Simulation summary

a free-standing (101) film of 8 cation layers cut from polar orthorhombic (Pca21) ZrO2, polar axis c, with 1 HCl taken up on each face per 37 Å² cell, faces named by its polarization as cut by r2SCAN+rVV10 (remark: not checked against measurements; the film left that phase as it relaxed, and what it became depends on the search) => CN_eff (cation layer 7 from the polarization's positive face) 6.0, CN_eff (cation layer 8 from the polarization's positive face) 5.8
substrate-free Hf0.5Zr0.5O2 film with a thickness of 8 cation layers, cut parallel to the (011) plane of the polar Pca21 crystal, polar axis c, Hf and Zr in alternate planes, with 1 HF taken up on each face per 37 Å² cell by r2SCAN+rVV10 (remark: not checked against measurements; it may have no barrier to the lower form; only metastable) => CN_eff (cation layer 7 from the polarization's positive face) 6.3, CN_eff (cation layer 8 from the polarization's positive face) 5.7